DFT results

Crystal & Symmetry & System & Theory & Computed E_gap [eV] \\
\hline
tetragonal LaNiSiN & P4/nmm & - & DFT (PBEsol) & 0.0 \\
tetragonal Ti4NiBi2 intermetallic & I4/mcm & (101) slab, 10.8 Å thick film & BEEF-vdW & 0.0 \\
Pb2STe & C2/m & - & HSE06 hybrid DFT & 1.0 \\
SrAuAg2 & R3m & - & HSE12s & 0.0 \\
LaRuCo2 & R3m & (11-20) surface, 4.1 Å film & HSE06 hybrid DFT & 0.0 \\
tetragonal TaRhAl2 intermetallic & P4/mmm & - & HSE06 hybrid DFT & 0.0 \\
trigonal titanium zirconium oxide (TiZrO) & P3m1 & - & HISS+SOC & 0.0 \\
monoclinic cadmium mercury zinc sulfide (CdHg4ZnS6) & Cm & (010) slab, 6.1 Å thick film & DFT-LDA & 1.2 \\
hexagonal NbBC & P-6m2 & - & r2SCAN meta-GGA & 0.0 \\
monoclinic InSeF & C2/m & - & rev-vdW-DF2 & 1.0 \\
cubic Pt3In8Ga intermetallic & Pm-3m & (111) slab, 7.4 Å thick film & rev-vdW-DF2 & 0.0 \\
rhombohedral Sc4Ag2ZnGa intermetallic & R-3m & (11-20) slab, 11.8 Å thick film & DFT (PBEsol) & 0.0 \\